Simulation summary

| Formula | Case | Functional | Defect formation energy [eV] |
|---|---|---|---|
| MgCu2-type CaAl2 | neutral Ca vacancy, Ca-rich limit, 24-atom supercell | PET-OMat-S (machine-learned potential) | 2.13 |